Within DFT-LDA, PdPt3Ge4 (Pm) is found to have a formation energy of -0.52 eV per atom. Within rev-vdW-DF2, TiNbN2 (P-6m2) (remark: doubtful: it includes the strain energy of another functional's geometry) is found to have a formation energy of -1.53 eV per atom.